crystal, space group, system, theory, result
rhombohedral TiMoN2, R-3m, -, PBEsol, "near-Fermi-level density of states (DOS, window half-width ≈ 0.2 eV) 0.554 states/eV per atom; average Fermi velocity 5.365 10⁵ m/s"
trigonal ordered Hg0.5Zn0.5S, P3m1, -1% isotropic strain within the (0001) plane, PET-OMat-S (machine-learned potential), strain energy Es 1.401 meV/atom; average of the two in-plane principal stresses (tension taken as positive) -0.979 GPa